DFT results

compound & symmetry & system & theory & result \\
\hline
Ba$_{2}$HfO$_{6}$Pt & Fm$\bar{3}$m & - & r²SCAN & average ε$_{∞}$ 5.412; direction-averaged n(0) 2.326; optical anisotropy Δn (n$_{e}$ − n$_{o}$) 0.000 \\
AlBBa$_{2}$MgO$_{6}$ & R3m & - & PBEsol+D3(BJ) & average ε$_{∞}$ 3.654; direction-averaged n(0) 1.912; optical anisotropy Δn (n$_{e}$ − n$_{o}$) -0.047 \\
Bi$_{2}$CaHfO$_{6}$ & R3 & P = 6 GPa & AM05 & average ε$_{∞}$ 5.696; direction-averaged n(0) 2.387; optical anisotropy Δn (n$_{e}$ − n$_{o}$) -0.082 \\
CsI$_{2}$ & C2/m & - & r2SCAN+D3(BJ) & average ε$_{∞}$ 4.060; direction-averaged n(0) 2.015 \\